Compound; Symmetry; System; Functional; Adsorption energy of O by HSE06 [eV]; Adsorption energy of S by HSE06 [eV]; Adsorption energy of O less that of S by HSE06 [eV]
AgAlTe2; I-42d; (110) surface; the study of adsorption in HSE06 (starting from r2SCAN+rVV10's structures); 0.77; 0.15; 0.62